Computed values

clean Mo(110) surface, reaction MoO2Cl2 → MoO2Cl* + Cl* at a full inhibitor layer of chlorotrimethylsilane (bound by SiMe3Cl → SiC3H9* + Cl*; 2.0 per nm²), less one molecule per cell,, supercell area 1.54 nm², p_gas = 10 Pa by transition-state theory on rev-vdW-DF2//r²SCAN+rVV10 (remark: not checked against measurements; an upper limit; with estimated vibrations) → log10 of the probability of reaction per gas-surface collision at 400 °C 0.0
gaseous styrene by CCSD(T)//ωB97X-D3(BJ) → VIE 8.64 eV, adiabatic ionisation energy 8.45 eV
bare Ru(0001), C atom (in CO; bonded to O, and to Ru of the surface) of reacted COS (split into CO (on Ru) and S (on Ru)), coverage 0.99 per nm² by r²SCAN ΔSCF on r²SCAN+rVV10 geometries (remark: not checked against measurements; other products may be lower) → XPS chemical shift of C 1s vs. C bonded to O and S in the free COS molecule, corrected by adding the adsorbate-free surface's work function -4.76 eV, initial-state part of the C 1s shift (relative to C bonded to O and S in gaseous COS, after adding the adsorbate-free surface's work function) -0.96 eV, final-state (screening) part of the C 1s shift (relative to C bonded to O and S in gaseous COS, after adding the adsorbate-free surface's work function) -3.80 eV
α-cristobalite SiO2(101) with 4.9 single silanols per nm², band of the bend of OH bonded to Si (mixed with the skeletal bend at CH bonded to two C and Hf; Si-O stretch of OH bonded to Si; the lower in wavenumber of 2 such; one mode per cell) at the reacting site after the step O-H* + Hf(MeCp)2Me(OMe) → O-Hf(MeCp)2(OMe)* + CH4, 1.6 nm² cell by rev-vdW-DF2 (remark: such values missed their lab check in r2SCAN+rVV10; the product may have lower forms) → harmonic frequency 850 cm-1